Calculated properties

A neutral H interstitial in Ge3N4 [P31c] (28-atom cell, N-rich) was studied in PBE (remark: doubtful: it includes the strain energy of another functional's geometry), where its E_form equals 1.55 eV.
Within PBE, monoclinic AlGaInAsSb2 [Cm, monoclinic] is found to have a formation enthalpy of -0.18 eV per atom.